{"compound": "C24H32CdN4O14S2", "space_group": "P-1", "method": "r2SCAN+rVV10 shifted to the HSE06 gap", "onset of direct absorption at 1 per μm [eV]": 4.08, "theoretical onset above band gap [eV]": 0.18, "onset of direct absorption at 10 per μm [eV]": 4.22, "direct absorption at 589 nm [per μm]": 0.00, "efficiency of an ideal solar cell 0.5 μm thick by direct absorption [%]": 0.0}
{"compound": "Sr2LaCu2GaO7", "space_group": "Ima2", "method": "r2SCAN", "bulk modulus [GPa]": 125}